| Compound | Symmetry | System | Method | Remark | Result |
|---|---|---|---|---|---|
| the reaction H2* → 2 H* on Al-terminated RuAl(100) precovered with 1.9 tmm per nm² | - | 1.07 nm² cell, tmm: trimethylenemethane | harmonic transition-state theory on rev-vdW-DF2 | this method missed its lab check on clean surfaces' barriers | log10(k$_{f}$/s⁻¹) at 200 °C 2.3; log10(k$_{f}$/s⁻¹) at 300 °C 3.6; log10(k$_{f}$/s⁻¹) at 400 °C 4.5; log10 of the reverse rate coefficient in s⁻¹ per surface site at 300 °C, for unit coverages of the reacting species 3.6; log10 of the reactive sticking probability at 300 °C, assuming no blocking by the layer -8.1 |
| tetragonal barium titanium oxide | - | In$_{\mathrm{Ba}}$ defect, with the pure elements as reservoirs | r²SCAN with HSE06 band edges | the perfect host is probably unstable at 0 K; not checked against measurements | formation energy (E$_{F}$ = E$_{g}$/2) 4.54 eV; ground-state defect charge for E$_{F}$ − E$_{V}$ = E$_{g}$/2 1 e |
| polar dissociation of an isolated PH$_{2}$(NCO) molecule to PH(NCO)⁺ and H⁻ by electron impact | - | - | PBE0-D3(BJ)//ωB97X-D3(BJ) | not checked against measurements | thermochemical threshold E$_{th}$(0 K) 11.19 eV |
| the gas-phase dissociative electron attachment e⁻ + MnH(CO) → Mn(CO) + H⁻ | - | - | ωB97M-V//ωB97X-D3(BJ) | not checked against measurements; a ligand is only loosely held, with no true bond | thermochemical threshold E$_{th}$(0 K) 1.38 eV |
| aqueous reaction HF + C6H15FSi4 (SMILES F[Si]12C[SiH]3C[SiH](C[SiH](C3)C1)C2) → C6H16F2Si4 (SMILES C[SiH]1C[SiH]2C[SiH](C1)C[Si](F)(F)C2) | - | undissociated molecules at 1 mol/L in pure water, no explicit solvent | LC-ωPBE-D3(BJ)/SMD//B3LYP-D4 | checked against only a few measurements; the continuum hydrates HF too weakly | ΔG$_{rxn}$ at 25 °C -86.2 kJ mol⁻¹ |
| gaseous PbF | - | name: lead monofluoride | ωB97M-V without VV10//ωB97X-D3(BJ) | not checked against measurements | average static electronic dipole polarizability 7.22 Å3 |
| SiF$_{3}$-OSi(OH)$_{2}$F cluster model of SiO$_{2}$ at the second transition state of Si–O bond hydrolysis by liquid water | - | 3 further explicit waters, in pure water, associative path; at this point: H transfer | B3LYP-D4/C-PCM | - | silicon–oxygen separation along the bond to the leaving group 1.650 angstrom; imaginary-mode frequency ν$_{i}$ (magnitude) 516 cm-1 |
| free-standing Hf$_{0.5}$Zr$_{0.5}$O$_{2}$ slab (parent phase: polar orthorhombic Pca21, orientation: (001), cation layers: 6) | - | polar axis c, Hf and Zr in alternate planes, with 2 HCl taken up on each face per 26 Å² cell, faces named by its polarization as cut | r²SCAN+rVV10 | not checked against measurements; the film left that phase as it relaxed, and what it became depends on the search | excess normal force per unit width per face along the 5.04 Å cell edge (positive in tension) -2.14 N/m; excess stress per surface transverse to the 5.04 Å cell edge (positive values tensile) -1.95 N/m; magnitude of the excess shear stress per face along the 5.04 Å cell edge 0.01 N/m |
| hydroxylated m-HfO$_{2}$($\bar{1}$11) with 2.3 terminal OH, 2.3 bridging OH and 2.3 H$_{2}$O per nm² | - | C atom (in C2H3O2; bonded to 2 O and C) of reacted acetic acid (split into C2H3O2 (on Hf) and H (on O)), coverage 0.76 per nm² | r²SCAN ΔSCF on r²SCAN+rVV10 geometries | its lab check passed, but had no case like this; other products may be lower; less sure, as electrons probably drifted into a level that the hole pulls down | C 1s binding energy (referenced to the vacuum level of the adsorbate-free surface, calibrated to one measured line) 293.54 eV |
| electron-attachment-induced OH loss from gas-phase GaCl(OH)$_{2}$ giving GaCl(OH)⁻ | - | - | B2GP-PLYP-D3(BJ)//ωB97X-D3(BJ) | not checked against measurements | thermochemical threshold E$_{th}$(0 K) 1.66 eV |
| indium gallium oxide (amorphous, 1 In per 2 Ga) | - | In atom (bonded to 6 O at 2.09 to 2.28 Å), defect-free, quenched sample 2 | HSE06 on r²SCAN geometries | such values missed their lab check, which had only other elements; a learned potential made the glass | ¹¹⁵In NQCC (C_Q) 194 MHz |
| amorphous form of InGaZnO$_{4}$ | - | O atom (of a hydroxyl; neighbours Zn at 1.93 Å (which has 4 O), In at 2.08 Å (6 O); H at 0.986 Å; 0.99 Å from the defect) at interstitial H (charge +1; as a hydroxyl; nearest metals Zn at 2.5 Å, In at 2.6 Å, Ga at 3.0 Å, In at 3.0 Å and In at 3.2 Å) | LAK ΔSCF on r²SCAN geometries | a learned potential made the glass; includes a lasting rearrangement of the glass; without the cell's charged background, about 0.2 eV higher per unit of positive charge | O 1s chemical shift in binding energy, referenced to the average of all O sites in the defect-free film 1.12 eV |
| MgO (magnesium monoxide) | Fm$\bar{3}$m | Sb$_{\mathrm{Mg}}$ defect, charge +1, no free-carrier scattering, 1e20 defects/cm³ | r²SCAN + T-matrix and Boltzmann transport | this method missed its lab check on dopants that give free carriers; the defect's scattering is probably a little low | phonon thermal conductivity degradation (T = 300 K) 33 %; defect contribution to the thermal resistivity at 300 K 9.1 m K/kW |
| FeSi-type ruthenium monosilicide | - | As$_{\mathrm{i}}$ defect, with the pure elements as reservoirs | r²SCAN with HSE06 band edges | an unsure finite-size correction; not converged with the cell's size; a lower state may be missing; the guest may have taken a host atom's site; not checked against measurements | formation energy (E$_{F}$ = E$_{g}$/2) 6.61 eV; ground-state defect charge for E$_{F}$ − E$_{V}$ = E$_{g}$/2 1 e |
| amorphous Ga-Zn oxide (Ga:Zn = 2:1) | - | O atom (bonded to 2 Ga and 1 Zn; 2.68 Å from the defect) at an O vacancy (charge +2; the missing O was bonded to 3 Ga; nearest metals Ga at 2.4 Å, Ga at 2.5 Å, Ga at 2.6 Å, Ga at 2.8 Å and Zn at 3.0 Å) | DFT-r2SCAN | not checked against measurements; a learned potential made the glass; includes a lasting rearrangement of the glass; without the cell's charged background, about 0.2 eV higher per unit of positive charge; with the core hole its sign may differ | initial-state O 1s core-level binding energy shift relative to the O average in the defect-free film -0.41 eV; initial-state O 1s core-level binding energy shift relative to the same atom in the defect-free structure 0.14 eV |
| Hf$_{0.5}$Zr$_{0.5}$O$_{2}$:Dy (6.25 cat%) in the monoclinic P21/c phase with compensating V_O on 1.56% of sites | - | stress-free, one quasi-random Hf15Zr15Dy2O63 cell | DFT-PBEsol | not checked against measurements | mean high-frequency relative permittivity 5.04 |
| O* on Ir(111) at an acac* precoverage of 3.1 nm⁻² | - | 1.61 nm² cell, acac: acetylacetonate | RPBE//rev-vdW-DF2 | the same calculation in rev-vdW-DF2 missed its lab check on clean surfaces; the layer rearranges into a lower form than its reference; the search may have missed a lower arrangement of the layer | E$_{f}$ (vs. H$_{2}$O(g), H$_{2}$(g)) 1.13 eV |
| gas-phase reaction TiCl3(NSi2H6) → TiCl3 + NSi2H6 | - | NSi2H6: disilylamido | a collision-limit estimate on CCSD(T)//PBE0-D3(BJ) | not checked against measurements | log10 of the upper limit to the high-pressure-limit rate constant (s⁻¹) at 200 °C -22.6; log10 of the upper limit to the high-pressure-limit rate constant (s⁻¹) at 300 °C -15.2; log10 of the upper limit to the high-pressure-limit rate constant (s⁻¹) at 400 °C -10.1 |
| single H atom inserted into amorphous W$_{2}$N | - | in one cell, at the highest saddle of the easiest endless path, with nearby atoms W 1.88, W 1.91, W 2.01, W 2.36 Å away, without zero-point energy | PBEsol on rescaled r²SCAN geometries | not checked against measurements; the glass itself settled at a site, which makes this unsure; for H in metallic glasses such barriers are mostly above the measured ones; a learned potential made the glass | activation barrier for diffusion 0.65 eV |
| Si(110) with H termination away from the reaction site | - | reaction GeCl4(g) → GeCl3* + Cl* (dissociative adsorption) at two bonded surface atoms (bare Si and bare Si), 1.25 nm² cell | HSE06-D3(BJ)//r²SCAN+rVV10 with a CCSD(T) cluster correction | r2SCAN+rVV10 missed its lab check on barriers | barrier height referenced to the adsorbed state 0.23 eV; apparent activation energy (TS relative to the separated reactants) -0.23 eV; reverse barrier 2.83 eV; overall barrier height, largest energy difference between any state and a later, higher one 0.23 eV |
| Rh(CH$_{2}$CHCH$_{2}$)(CO) + Si$_{2}$H$_{6}$ → Rh(CH$_{2}$CHCH$_{2}$)(SiH$_{3}$)$_{2}$(CO) (gas phase, oxidative addition) | - | - | ωB97X-D3(BJ) | the bond is only partly broken in the product | Si–Si distance of the broken bond in the product 2.76 angstrom; product Mayer bond order (MBO) for the broken Si–Si bond 0.30; Rh-Si distance (shorter new bond in the product) 2.30 Å; Rh-Si Mayer bond order (shorter new bond in the product) 0.85; Rh-Si distance (longer new bond in the product) 2.33 Å; Rh-Si Mayer bond order (longer new bond in the product) 0.80 |
| BCl$_{3}$ on α-cristobalite SiO$_{2}$(101) with 4.9 single silanols per nm² | - | coverage 0.61 per nm², intact | r²SCAN+rVV10 | - | slab deformation energy 0.41 eV; adsorbate preparation energy 1.07 eV; E$_{int}$ between the deformed adsorbate and surface -2.16 eV; non-local van der Waals contribution to the adsorption energy -0.25 eV; ΔZPVE upon adsorption 0.03 eV; highest harmonic wavenumber of the adsorbate 802 cm-1 |
| uncovered (0001) face of ruthenium | - | band of the N-H stretch of NH bonded to N and two Ru (one mode per cell) at the reacting site after the step N2H4 → NHNH2* + H* (N2H4 dissociates at a bond to H), 1.0 nm² cell | r²SCAN+rVV10 | the product may have lower forms | d$_{avg}$ of the bonds involved in the stretching mode 1.019 angstrom; axial component of the bond's Cartesian interatomic force constant 39.3 eV/Å² |
| non-crystalline Si$_{3}$N$_{4}$ with 4.3 surface NH$_{2}$ and 4.3 surface NH per square nanometer | - | reaction N-H* + RuCp2 → N-Ru(C5H5)* + CpH (RuCp2 = bis(cyclopentadienyl)ruthenium) at a full inhibitor layer of acetic acid (bound by AcOH + NH2* → C2H3O2* + NH3; 4.3 per nm²), 1.16 nm² cell, gas at 10 Pa | transition-state theory on optB88-vdW//r²SCAN+rVV10 | not checked against measurements; its edge-sharing tetrahedra may be unusually reactive; one patch of a glass that a learned potential made; the slab has a lower form; with estimated vibrations | log10(r$_{net}$ / s⁻¹) per site at 150 °C, competing reactions neglected -28.5; log10(r$_{net}$ / s⁻¹) per site at 250 °C, competing reactions neglected -23.2; log10(r$_{net}$ / s⁻¹) per site at 350 °C, competing reactions neglected -19.5 |
| aqueous oxidation of the Si-H bond of Si(OSiH3)3-H (a cluster model of silicon's native oxide) by H2O2 | - | 3 further explicit waters, etchant at 1 mol/L, multistep oxidation | DLPNO-CCSD(T)/CBS//B3LYP-D4 plus ωB97M-V/SMD solvation | this method missed its lab check; the change with temperature is unreliable | per-bond log10 TST rate (rate in s⁻¹) for 1 M etchant at T = 80 °C -7.6 |
| amorphous In-Ga-Zn oxide (In:Ga:Zn = 1:1:2) | - | H atom (neighbours Ga at 1.69 Å (which has 3 O), Zn at 1.85 Å (3 O), Zn at 1.92 Å (3 O); nearest O at 2.55 and 2.73 Å) at an O vacancy holding one H (charge 0; as H on metal; the missing O was bonded to 1 Ga and 3 Zn; nearest metals Zn at 1.8 Å, Ga at 1.8 Å, Zn at 2.9 Å, Zn at 3.4 Å and Zn at 3.4 Å) | DFT-r2SCAN | not checked against measurements; a learned potential made the glass; this form is never the stable one in HSE06 | isotropic hyperfine constant A$_{iso}$ of ¹H 3.8 MHz; principal hyperfine parameter A$_{ii}$ of ¹H (smallest in magnitude) 2.5 MHz; principal value of A(¹H) with the second-largest magnitude 2.9 MHz; principal ¹H hyperfine coupling constant of greatest magnitude 6.0 MHz |
| In-Ga-Zn oxide (amorphous, 3:1:2 metal atomic ratio) | - | mean spectrum of 8 random O atoms, defect-free, quenched sample 1, 1 eV broadening, energy scale calibrated to ZnO's measured peak | LAK with a full core hole on r²SCAN geometries | such values missed their lab check; a learned potential made the glass | O K-edge absorption threshold (taken at a cross-section of 0.25 Mb) 531.50 eV; intensity-weighted mean energy of the O K-edge absorption (528–548 eV) 538.35 eV; photon energy at the only peak of the oxygen K-edge X-ray absorption spectrum 533.5 eV |
| the gas-phase ion-pair formation e⁻ + Ir(Me-amd)(CO)2 → Ir(CO)2⁻ + Me-amd⁺ (rearranged) + e⁻ | - | Me-amd: N,N'-dimethylacetamidinato | ωB97M-V//ωB97X-D3(BJ) | not checked against measurements | thermochemical threshold E$_{th}$(0 K) 10.73 eV |
| 3C-carborundum | F$\bar{4}$3m | Y$_{\mathrm{Si}}$ defect, charge -1, no free-carrier scattering, 1e20 defects/cm³ | PBEsol (partly with r²SCAN force constants) + T-matrix and Boltzmann transport | the same calculation in r2SCAN missed its lab check on dopants that give free carriers; may not be converged in the phonon mesh; from a small supercell, whose images affect the defect strongly | lattice thermal conductivity κ$_{L}$ at 300 K in the mass-only approximation for defect scattering 222 W/m·K |
| gaseous RhF2Cl | - | name: chlorodifluororhodium | ωB97X-D3(BJ) | - | E$_{ZPE}$ 0.143 eV |
| Al at the coincidence interface of Mo(110) with bcc Ta(110) | - | one solute atom per 0.63 nm², matched at 9:8 surface cells, rotated by 19.5°, Ta strained by 1.1% and 1.1% | DFT-r2SCAN | not checked against measurements; an idealized interface, with no sites tried inside the Ta; an atom of the conductor has entered the other material | impurity segregation energy from substitutional solution in bulk molybdenum, energetically most favourable site (negative if bound) 0.04 eV |
| adlayer of atomic Ti on Si/Ti-terminated C54-TiSi2(131) (axes a < b < c) | - | 1.11 nm² cell | optB88-vdW//rev-vdW-DF2 | not checked against measurements; the program warned about an electronic state | E$_{form}$ per adsorbate (mean, 16.3 nm⁻², μ_Ti = bulk Ti) 0.10 eV |